Computed values

Task: estimate the r2SCAN molecular dynamics result for the recoil ejection of F from the surface of silicon (100) (clean p(2×2) asymmetric-dimer starting surface, HF uptake 3.4 nm⁻²) (individual trajectory of fluorine recoiling perpendicularly outward from the very top of the slab, initial kinetic energy 6.819 eV, 1 F–Si bond to the surface, 0 K, 1.18 nm² cell).
Answer: gain in potential energy (at 6.76 fs) 1.56 eV, gain in potential energy (at 14.87 fs) 3.23 eV, gain in potential energy (at 23.87 fs) 4.33 eV, gain in potential energy (at 35.87 fs) 5.16 eV, gain in potential energy (at 50.87 fs) 5.66 eV and gain in potential energy (at 67.37 fs) 5.73 eV